Computed values

Within r²SCAN+rVV10, monoclinic C9H10BrNO (Cc, no. 9) is found to have a 2p-projected electron count per N site in the occupied bands of 3.5, an occupied N 2p band center relative to the valence band maximum of -3.11 eV, a 4p-projected electron count per Br site in the occupied bands of 5.0 and an occupied Br 4p band center relative to the valence band maximum of -2.30 eV. Within r2SCAN, β-brass (ZnCu) is found to have a 3d-projected electron count per Cu site in the occupied bands of 9.8, a DOS-weighted average of E − E_F over occupied Cu 3d states of -3.42 eV, a 3d-projected electron count per Zn site in the occupied bands of 10 and a DOS-weighted average of E − E_F over occupied Zn 3d states of -7.74 eV. Within r²SCAN+rVV10, triclinic C17H13Cl2NO4 (P-1, no. 2) is found to have a 2p-projected electron count per C site in the occupied bands of 2.6, an occupied C 2p band center relative to the valence band maximum of -5.13 eV, a 1s-projected electron count per H site in the occupied bands of 0.7, an occupied H 1s band center relative to the valence band maximum of -5.66 eV, a 2p-projected electron count per O site in the occupied bands of 4.4 and an occupied O 2p band center relative to the valence band maximum of -4.09 eV. C30H30HgN4 (P-1) was studied in r²SCAN+rVV10, where its 2p-projected electron count per N site in the occupied bands equals 3.3, its occupied N 2p band center relative to the valence band maximum equals -4.78 eV, its 1s-projected electron count per H site in the occupied bands equals 0.7, its occupied H 1s band center relative to the valence band maximum equals -6.50 eV, its 5d-projected electron count per Hg site in the occupied bands equals 9.8 and its occupied Hg 5d band center relative to the valence band maximum equals -6.03 eV. Within r²SCAN+U, rhombohedral dimanganese trioxide (R-3, no. 148) is found to have a 3d-projected electron count per Mn site in the occupied bands of 4.9, an occupied Mn 3d band center relative to the valence band maximum of -4.26 eV, a 2p-projected electron count per O site in the occupied bands of 5.1 and an occupied O 2p band center relative to the valence band maximum of -4.12 eV. In2Ga2Sn (C2/m) was studied in r2SCAN, where its 4p-projected electron count per Ga site in the occupied bands equals 1.8, its DOS-weighted average of E − E_F over occupied Ga 4p states equals -3.93 eV, its 5s-projected electron count per Sn site in the occupied bands equals 1.6, its DOS-weighted average of E − E_F over occupied Sn 5s states equals -6.53 eV, its 5p-projected electron count per Sn site in the occupied bands equals 2.3 and its DOS-weighted average of E − E_F over occupied Sn 5p states equals -3.12 eV. Within r2SCAN, cubic Mn7Hf4Ge6 (Im-3m, no. 229) is found to have a 4p-projected electron count per Ge site in the occupied bands of 3.2 and a DOS-weighted average of E − E_F over occupied Ge 4p states of -3.61 eV. Within r2SCAN, monoclinic GaAu6Sb2 (C2/m, no. 12) is found to have a 5d-projected electron count per Au site in the occupied bands of 9.7, a DOS-weighted average of E − E_F over occupied Au 5d states of -4.60 eV, a 4s-projected electron count per Ga site in the occupied bands of 1.5, a DOS-weighted average of E − E_F over occupied Ga 4s states of -6.06 eV, a 4p-projected electron count per Ga site in the occupied bands of 2.0 and a DOS-weighted average of E − E_F over occupied Ga 4p states of -4.29 eV. Within r2SCAN, tetragonal ZnCoY6 (I4/mmm, no. 139) is found to have a 4d-projected electron count per Y site in the occupied bands of 2.1, a DOS-weighted average of E − E_F over occupied Y 4d states of -1.14 eV, a 3d-projected electron count per Co site in the occupied bands of 7.8, a DOS-weighted average of E − E_F over occupied Co 3d states of -1.92 eV, a 3d-projected electron count per Zn site in the occupied bands of 9.9 and a DOS-weighted average of E − E_F over occupied Zn 3d states of -7.23 eV. Within r²SCAN+rVV10, orthorhombic C6H4CdN2O4S3 (P212121, no. 19) is found to have a 4d-projected electron count per Cd site in the occupied bands of 10, an occupied Cd 4d band center relative to the valence band maximum of -6.44 eV, a 2p-projected electron count per C site in the occupied bands of 2.3, an occupied C 2p band center relative to the valence band maximum of -5.41 eV, a 2p-projected electron count per O site in the occupied bands of 4.7 and an occupied O 2p band center relative to the valence band maximum of -3.34 eV. Within r²SCAN+rVV10, Y3As2 (P-3m1) is found to have a 4d-projected electron count per Y site in the occupied bands of 2.0, a 4s-projected electron count per As site in the occupied bands of 1.5, a DOS-weighted average of E − E_F over occupied As 4s states of -11.05 eV, a 4p-projected electron count per As site in the occupied bands of 3.9 and a DOS-weighted average of E − E_F over occupied As 4p states of -3.04 eV. Within r2SCAN, Y(SO4)(OH) (P21/c) is found to have a 2p-projected electron count per O site in the occupied bands of 4.9 and an occupied O 2p band center relative to the valence band maximum of -2.73 eV. Within r2SCAN, orthorhombic Ir2PdMgO6 (Cmmm, no. 65) is found to have a 4d-projected electron count per Pd site in the occupied bands of 8.5, a DOS-weighted average of E − E_F over occupied Pd 4d states of -2.66 eV, a 5d-projected electron count per Ir site in the occupied bands of 6.7, a DOS-weighted average of E − E_F over occupied Ir 5d states of -3.20 eV, a 2p-projected electron count per O site in the occupied bands of 5.0 and a DOS-weighted average of E − E_F over occupied O 2p states of -4.86 eV. Within r2SCAN, tetragonal Ga4PtNi3Y2 (P-4m2, no. 115) is found to have a 4d-projected electron count per Y site in the occupied bands of 2.0, a DOS-weighted average of E − E_F over occupied Y 4d states of -2.57 eV, a 3d-projected electron count per Ni site in the occupied bands of 8.9, a DOS-weighted average of E − E_F over occupied Ni 3d states of -1.88 eV, a 5d-projected electron count per Pt site in the occupied bands of 8.9 and a DOS-weighted average of E − E_F over occupied Pt 5d states of -3.86 eV. Within r2SCAN, orthorhombic GaCu6Ge (Pmm2, no. 25) is found to have a 4s-projected electron count per Ge site in the occupied bands of 1.6, a DOS-weighted average of E − E_F over occupied Ge 4s states of -9.19 eV, a 4p-projected electron count per Ge site in the occupied bands of 3.4 and a DOS-weighted average of E − E_F over occupied Ge 4p states of -4.35 eV. Within r²SCAN+rVV10, monoclinic C19H18FNO (P21, no. 4) is found to have a 2p-projected electron count per N site in the occupied bands of 3.8, an occupied N 2p band center relative to the valence band maximum of -5.85 eV, a 2p-projected electron count per F site in the occupied bands of 5.3 and an occupied F 2p band center relative to the valence band maximum of -4.91 eV. monoclinic Bi4Po3Se3 (Cm, no. 8) was studied in r²SCAN+rVV10, where its 6s-projected electron count per Bi site in the occupied bands equals 2.0, its occupied Bi 6s band center relative to the valence band maximum equals -10.73 eV, its 6p-projected electron count per Bi site in the occupied bands equals 2.5, its 6p-projected electron count per Po site in the occupied bands equals 4.2, its occupied Po 6p band center relative to the valence band maximum equals -2.28 eV and its 4p-projected electron count per Se site in the occupied bands equals 4.6. Within r2SCAN, orthorhombic In2Y5O2 (Imma, no. 74) is found to have a 4d-projected electron count per Y site in the occupied bands of 1.8, a DOS-weighted average of E − E_F over occupied Y 4d states of -2.63 eV, a 5s-projected electron count per In site in the occupied bands of 1.2, a DOS-weighted average of E − E_F over occupied In 5s states of -5.91 eV, a 5p-projected electron count per In site in the occupied bands of 2.6 and a DOS-weighted average of E − E_F over occupied In 5p states of -1.78 eV. monoclinic C16H14INO (P21, no. 4) was studied in r²SCAN+rVV10, where its 2p-projected electron count per C site in the occupied bands equals 2.8, its occupied C 2p band center relative to the valence band maximum equals -4.62 eV, its 1s-projected electron count per H site in the occupied bands equals 0.7, its occupied H 1s band center relative to the valence band maximum equals -5.47 eV, its 2p-projected electron count per O site in the occupied bands equals 4.8 and its occupied O 2p band center relative to the valence band maximum equals -3.38 eV. Within r2SCAN, tetragonal GaIn4Ba2Ge3 (P-4m2, no. 115) is found to have a 4p-projected electron count per Ge site in the occupied bands of 3.0 and a DOS-weighted average of E − E_F over occupied Ge 4p states of -3.07 eV. tetragonal CaSbS2F (P4/nmm, no. 129) was studied in r²SCAN+rVV10, where its 2p-projected electron count per F site in the occupied bands equals 5.8 and its occupied F 2p band center relative to the valence band maximum equals -5.89 eV. V12WSi3 (Pmmm) was studied in r2SCAN, where its 3d-projected electron count per V site in the occupied bands equals 4.0, its DOS-weighted average of E − E_F over occupied V 3d states equals -1.59 eV, its 5d-projected electron count per W site in the occupied bands equals 5.1, its DOS-weighted average of E − E_F over occupied W 5d states equals -2.44 eV, its 3p-projected electron count per Si site in the occupied bands equals 3.2 and its DOS-weighted average of E − E_F over occupied Si 3p states equals -3.58 eV. Within r2SCAN, orthorhombic NbK5O4Cl2 (Amm2, no. 38) is found to have a 3p-projected electron count per K site in the occupied bands of 6.0, an occupied K 3p band center relative to the valence band maximum of -11.76 eV, a 4d-projected electron count per Nb site in the occupied bands of 2.8, an occupied Nb 4d band center relative to the valence band maximum of -2.16 eV, a 2p-projected electron count per O site in the occupied bands of 5.0 and an occupied O 2p band center relative to the valence band maximum of -1.04 eV. Within r²SCAN+rVV10, monoclinic BiNa2AsSe4 (P2/m, no. 10) is found to have a 6s-projected electron count per Bi site in the occupied bands of 2.0, an occupied Bi 6s band center relative to the valence band maximum of -9.87 eV, a 6p-projected electron count per Bi site in the occupied bands of 2.3, a 4s-projected electron count per As site in the occupied bands of 2.0, an occupied As 4s band center relative to the valence band maximum of -9.88 eV and a 4p-projected electron count per As site in the occupied bands of 2.6. orthorhombic TiGeTe4 (Cmc21, no. 36) was studied in r²SCAN+rVV10, where its 3d-projected electron count per Ti site in the occupied bands equals 2.9, its occupied Ti 3d band center relative to the valence band maximum equals -1.99 eV, its 4s-projected electron count per Ge site in the occupied bands equals 1.6, its occupied Ge 4s band center relative to the valence band maximum equals -8.30 eV, its 4p-projected electron count per Ge site in the occupied bands equals 2.5 and its 5s-projected electron count per Te site in the occupied bands equals 1.8. monoclinic CrSbP2O8 (P21/m, no. 11) was studied in r²SCAN+U, where its 3p-projected electron count per P site in the occupied bands equals 1.1, its occupied P 3p band center relative to the valence band maximum equals -5.62 eV, its 2p-projected electron count per O site in the occupied bands equals 5.0 and its occupied O 2p band center relative to the valence band maximum equals -3.50 eV. Within r2SCAN, Na3Li3Al2F12 (Ia-3d) is found to have a 3p-projected electron count per Al site in the occupied bands of 0.5, an occupied Al 3p band center relative to the valence band maximum of -2.68 eV, a 2p-projected electron count per F site in the occupied bands of 5.8 and an occupied F 2p band center relative to the valence band maximum of -1.34 eV. triclinic OsAgRbCl6 (P1, no. 1) was studied in r²SCAN+rVV10, where its 4p-projected electron count per Rb site in the occupied bands equals 6.0, its occupied Rb 4p band center relative to the valence band maximum equals -10.38 eV, its 4d-projected electron count per Ag site in the occupied bands equals 9.9, its occupied Ag 4d band center relative to the valence band maximum equals -2.54 eV, its 5d-projected electron count per Os site in the occupied bands equals 6.1 and its occupied Os 5d band center relative to the valence band maximum equals -3.62 eV. tetragonal Al3Ga4AgBa2 (P-4m2, no. 115) was studied in r2SCAN, where its 4p-projected electron count per Ga site in the occupied bands equals 2.5, its DOS-weighted average of E − E_F over occupied Ga 4p states equals -2.57 eV, its 3p-projected electron count per Al site in the occupied bands equals 2.3 and its DOS-weighted average of E − E_F over occupied Al 3p states equals -3.09 eV. monoclinic Pt3MgSi (Cm, no. 8) was studied in r2SCAN, where its 5d-projected electron count per Pt site in the occupied bands equals 9.1, its DOS-weighted average of E − E_F over occupied Pt 5d states equals -3.64 eV, its 3p-projected electron count per Si site in the occupied bands equals 2.9 and its DOS-weighted average of E − E_F over occupied Si 3p states equals -4.95 eV. Within r2SCAN, monoclinic Pt6Sr2GeSi (C2/m, no. 12) is found to have a 5d-projected electron count per Pt site in the occupied bands of 9.2, a DOS-weighted average of E − E_F over occupied Pt 5d states of -3.20 eV, a 4s-projected electron count per Ge site in the occupied bands of 1.4, a DOS-weighted average of E − E_F over occupied Ge 4s states of -9.70 eV, a 4p-projected electron count per Ge site in the occupied bands of 3.0 and a DOS-weighted average of E − E_F over occupied Ge 4p states of -4.03 eV. tetragonal PuTlO (P4/nmm, no. 129) was studied in r2SCAN, where its 6s-projected electron count per Tl site in the occupied bands equals 1.4, its DOS-weighted average of E − E_F over occupied Tl 6s states equals -6.18 eV, its 6p-projected electron count per Tl site in the occupied bands equals 1.7, its DOS-weighted average of E − E_F over occupied Tl 6p states equals -2.09 eV, its 6d-projected electron count per Pu site in the occupied bands equals 1.5 and its DOS-weighted average of E − E_F over occupied Pu 6d states equals -4.59 eV.